{"formula": "AlAgGeS4", "sg": "P1", "xc": "r²SCAN", "E_form [eV atom⁻¹]": -0.60}